Calculated properties

* GeZr3 (space group P4_2/n), at 600 K: r²SCAN (remark: metallic, and in good metals electrons carry most of the heat; the lattice part leaves out scattering by electrons, so may be too high) lattice thermal conductivity κL in the a direction 2.2 W m-1 K-1, lattice contribution to the b-axis thermal conductivity 2.2 W m-1 K-1, lattice thermal conductivity along the c axis 2.5 W m-1 K-1